Computed values

compound	case	method	remark	thermodynamic charge-state transition energy (-2/-4) measured from the valence band top of 4H-SiC [eV]	thermodynamic charge-state transition energy (-3/-4) measured from the valence band top of 4H-SiC [eV]
C on Si's site near the interface of nitrided SiO2 on the polar faces of 4H-SiC	1.1 Å into the 4H-SiC from interface 2, the C face, (000-1), of 4H-SiC against nitrided SiO2, at a site bonded to 2 C + 2 N	HISS	one site in one model; one charge is only metastable; its depth differs with its charge; the same calculation in HSE06 missed its lab check	4.40	4.37